- tetragonal Mg2HfIr2 [#139]: DFT-r2SCAN formation energy per atom -0.73 eV/atom
- orthorhombic Ca2MgTeSe2 [#71]: r2SCAN+rVV10 formation energy per atom -1.85 eV/atom